[HSE06] Li2SiSSe2 (Cmc21): density = 2.950 g cm⁻³, average nearest-neighbor distance = 2.312 angstrom, unit-cell parameter a = 12.32 angstrom, cell length b = 7.030 angstrom, cell parameter along the c axis = 6.029 angstrom, average distance from the Si site to its 4 nearest neighbors = 2.212 angstrom
[LDA] CdI2-type VI2, [1-100] axis strained uniaxially by -3%: V/N = 29.5 Å^3/atom
[r²SCAN] HfCoNiSi3 (R3m), at 4 GPa: lowest optical phonon frequency at Γ (imaginary shown as negative) = 117.8 cm^-1
[GGA-PBEsol] Rb2PbO3 (Cmc21): theoretical VBM–CBM gap = 1.43 eV
[r²SCAN] ZnPt2In (Pmm2), (010) biaxial strain, ε = +1% (remark: without LO-TO splitting): highest-frequency Γ mode without LO–TO splitting = 193 cm^-1
[HSE06] inverse perovskite Ca3SnO: theoretical direct gap Eg,dir = 0.430 eV
[MS-B86bl] Sc2SbSe (P4/mmm): density of states within about 0.2 eV of the Fermi energy = 0.446 states/eV per atom, mean Fermi velocity ⟨vF⟩ = 5.612 10⁵ m/s
[PET-OMat-S (machine-learned potential)] ordered Si0.5Ge0.25Sn0.25 (P3m1), -3% (10-10) biaxial strain, out-of-plane dimension fixed: energy relative to the unstrained structure = 22.71 meV/atom, average in-plane stress (tensile positive) = -5.195 GPa
[HSE06] AuInSn2 (P4mm): single-crystal elastic constant C44 = -69.75 GPa
[HSE06] YPt3P (P4mm), (001) biaxial strain, ε = -3% (remark: without LO-TO splitting): highest-frequency Γ mode without LO–TO splitting = 460 cm^-1
[GGA-PBEsol] La3CuSnSe7 (P63), [11-20] axis strained uniaxially by -3%: theoretical direct gap Eg,dir = 1.135 eV
[PET-OMAD-S+D3(BJ) (machine-learned potential)] Al6P2As3Sb (P-4m2): Voigt–Reuss–Hill shear modulus = 34.83 GPa, Hill Young's modulus EH = 90.27 GPa, single-crystal elastic constant C11 = 123.0 GPa, single-crystal elastic constant C12 = 39.24 GPa, single-crystal elastic constant C13 = 58.49 GPa, single-crystal elastic constant C33 = 104.8 GPa